Calculated properties

When YScSe2 (space group R3m) is calculated with PET-OMat-S (machine-learned potential) (remark: without LO-TO splitting), the ω_max(Γ) is 232 cm^-1.
When Cs2Rh2NiS4 (space group Fmmm) is calculated with GGA-PBEsol (remark: without LO-TO splitting), the ω_max(Γ) is 391 cm^-1.
When Co2Pt3Ni4 (space group C2/m) is calculated with GGA-PBEsol (remark: without LO-TO splitting), the ω_max(Γ) is 254 cm^-1.
When Ga3Al2P2Sb3 (space group R3m) is calculated with PET-OMat-S (machine-learned potential) (remark: without LO-TO splitting), the ω_max(Γ) is 408 cm^-1.
We ran PET-MAD-S 1.6 (machine-learned potential) on Fr3As (space group P6_3/mmc) (remark: without LO-TO splitting) and found that its ω_max(Γ) is 100 cm^-1.
We ran GGA-PBEsol on Sc4PtCu2Al (space group R-3m) (remark: without LO-TO splitting) and found that its ω_max(Γ) is 313 cm^-1.
When Zr2Ti2C3 (space group C2/m) is calculated with GGA-PBEsol (remark: without LO-TO splitting), the ω_max(Γ) is 646 cm^-1.
We ran SevenNet-l3i5 (machine-learned potential) on IrBi2 (space group C2/m) (remark: without LO-TO splitting) and found that its ω_max(Γ) is 138 cm^-1.
When CdSn3Se4 (space group P4/mmm) is calculated with PET-MAD-S 1.6 (machine-learned potential) (remark: without LO-TO splitting), the ω_max(Γ) is 148 cm^-1.
We ran GGA-PBEsol on Sc2TiO5 (space group Cmcm) (remark: without LO-TO splitting) and found that its ω_max(Γ) is 763 cm^-1.
When Zr6PdIn (space group I4/mmm) is calculated with GGA-PBEsol (remark: without LO-TO splitting), the ω_max(Γ) is 209 cm^-1.
When Hf2CrIn (space group P4/mmm) is calculated with GGA-PBEsol (remark: without LO-TO splitting), the ω_max(Γ) is 206 cm^-1.
We ran SevenNet-l3i5 (machine-learned potential) on CsGaCl3 (space group P-1) (remark: without LO-TO splitting) and found that its ω_max(Γ) is 326 cm^-1.
We ran GGA-PBEsol on MnNiP (space group P4/nmm) (remark: without LO-TO splitting) and found that its ω_max(Γ) is 434 cm^-1.
We ran PET-OMat-S (machine-learned potential) on Cr6Rh5Pt (space group Immm) (remark: without LO-TO splitting) and found that its ω_max(Γ) is 256 cm^-1.
When Sr2ZnPAs (space group Cmc21) is calculated with r²SCAN (remark: without LO-TO splitting), the ω_max(Γ) is 260 cm^-1.
When Zr6PtPd (space group I4/mmm) is calculated with EAM (force field) (remark: without LO-TO splitting), the ω_max(Γ) is 188 cm^-1.
We ran PET-OMat-S (machine-learned potential) on V5Pd7 (space group C2/m) (remark: without LO-TO splitting) and found that its ω_max(Γ) is 244 cm^-1.
We ran MACE-MPA-0 (machine-learned potential) on FePd4 (space group I4/m) (remark: without LO-TO splitting) and found that its ω_max(Γ) is 195 cm^-1.
We ran MACE-MPA-0 (machine-learned potential) on TiMnRhCo (space group F-43m) (remark: without LO-TO splitting) and found that its ω_max(Γ) is 237 cm^-1.
We ran PET-OMAD-S (machine-learned potential) on La4PdZn (space group P4/mcc) (remark: without LO-TO splitting) and found that its ω_max(Γ) is 139 cm^-1.
We ran GGA-PBEsol on Nb3Ag2 (space group I4/mmm) (remark: without LO-TO splitting) and found that its ω_max(Γ) is 248 cm^-1.
When Mg2HgZnSe4 (space group I-42m) is calculated with GGA-PBEsol (remark: without LO-TO splitting), the ω_max(Γ) is 286 cm^-1.
We ran PET-OMat-S (machine-learned potential) on La3Pt2NiSn3 (space group P-62m) (remark: without LO-TO splitting) and found that its ω_max(Γ) is 179 cm^-1.